Computed values

When the model's 25 Ti atoms bonded to five N and one O in the electrode in a stack of amorphous ZrO2 between TiN(001) electrodes is calculated with PBEsol on r2SCAN geometries (remark: atoms' shifts narrowly missed their lab check; one small model of the interface; the stack has a lower, rebuilt form), the average Ti 2p core-level shift in the initial-state approximation, relative to the mean binding energy inside the electrode is 0.17 eV, the minimum Ti 2p initial-state CLS with respect to the average line position in the electrode interior is 0.00 eV and the Ti 2p ΔBE (initial state, max) vs. the electrode-interior average is 0.38 eV.